Simulation summary

K2GeTeS2 [C2/m]
functional: r²SCAN+rVV10
energy separation between the two highest valence bands: 0.42 eV

orthorhombic Li4NI [No. 57]
functional: r2SCAN
energy separation between the two highest valence bands: 0.01 eV

triclinic C8H26O4Pt2 [No. 2]
functional: r²SCAN+rVV10
energy separation between the two highest valence bands: 0.05 eV

monoclinic C7H11CuI2N2 [No. 12]
functional: r²SCAN+rVV10
energy separation between the two highest valence bands: 0.06 eV

trigonal LiMgAlH6 [No. 150]
functional: r2SCAN
energy separation between the two highest valence bands: 0.00 eV

orthorhombic Rb2LiBrF6 [No. 59]
functional: r2SCAN
energy separation between the two highest valence bands: 0.00 eV

KBN2H6 [P21]
functional: r²SCAN+rVV10
energy separation between the two highest valence bands: 0.02 eV

C12H12Cl6Cu2Zr [P21/m]
functional: r²SCAN+rVV10
energy separation between the two highest valence bands: 0.00 eV

orthorhombic CsCaInS3 [No. 63]
functional: r²SCAN+rVV10
energy separation between the two highest valence bands: 0.00 eV

trigonal Hg3ZrO2F6 [No. 164]
functional: r²SCAN+rVV10
energy separation between the two highest valence bands: 0.29 eV

monoclinic Cs2KTl3F6 [No. 12]
functional: r2SCAN
energy separation between the two highest valence bands: 0.00 eV

Ti(SO3)2 [P21/c]
functional: r²SCAN+U
energy separation between the two highest valence bands: 0.12 eV

orthorhombic BiHfZrO6 [No. 35]
functional: r2SCAN
energy separation between the two highest valence bands: 1.13 eV

monoclinic CsLiCaCl4 [No. 11]
functional: r²SCAN+rVV10
energy separation between the two highest valence bands: 0.18 eV

trigonal LaCu2InO4 [No. 164]
functional: r2SCAN
energy separation between the two highest valence bands: 0.00 eV

orthorhombic LiAsF6·H2O [No. 74]
functional: r2SCAN
energy separation between the two highest valence bands: 0.03 eV